Compound	System	Functional	Transition-state interatomic distance of the Si–Si bond made in the reaction [Å]	Transition-state interatomic distance of the Si–H bond made in the reaction [Å]	Transition-state interatomic distance of the H–H bond made in the reaction [Å]	TS bond length r(Si–H), shortest of 3 bonds broken in the reaction [Å]	Length of the longest of 3 scissile Si–H bonds in the TS geometry [Å]	Lower bound on the imaginary vibrational wavenumber of the transition state [cm^-1]
hydrogen-terminated Si(001)-2×1 surface	reaction Si2H6(g) + H* → Si2H5* + H2(g) (exchange with a surface group; the molecule's Si atom gives one of its own H atoms to the leaving group, and takes the surface's) at a surface Si atom, surface cell area 2.36 nm²	r2SCAN+rVV10	3.76	2.68	1.09	1.50	1.64	872